Task: estimate the r2SCAN ΔSCF on r2SCAN+rVV10 geometries result for a Cl atom (bonded to 3 Ta of the surface) of the adsorbed product of the step TaCl5 → TaCl4* + Cl* on clean (110) surface of tantalum (coverage 0.81 per nm²) (remark: its lab check passed, but had no case like this; the product may have lower forms).
Answer: core-level Cl 2p3/2 binding energy (from the Fermi level, calibrated to one measured line) 199.83 eV